When Sc2IrAg (space group Fm-3m) is calculated with r²SCAN, the σ_abs/V for a small spherical nanoparticle in water at λ = 400–700 nm is 20 μm²/μm³ and the σ_abs/V for a small spherical nanoparticle in water at λ = 700–1350 nm is 7.7 μm²/μm³. We ran r2SCAN+rVV10 on Eu2SnS4 (space group Pbam) and found that its σ_abs/V for a small spherical nanoparticle in water at λ = 400–700 nm is 5.3 μm²/μm³ and its σ_abs/V for a small spherical nanoparticle in water at λ = 700–1350 nm is 6.7 μm²/μm³. We ran r2SCAN+rVV10 on HgGaSbTe (space group R3m) and found that its σ_abs/V for a small spherical nanoparticle in water at λ = 400–700 nm is 9.8 μm²/μm³ and its σ_abs/V for a small spherical nanoparticle in water at λ = 700–1350 nm is 1.9 μm²/μm³. We ran r²SCAN on Mg2CuZn2 (space group Pmmn) and found that its σ_abs/V for a small spherical nanoparticle in water at λ = 400–700 nm is 9.1 μm²/μm³ and its σ_abs/V for a small spherical nanoparticle in water at λ = 700–1350 nm is 3.0 μm²/μm³.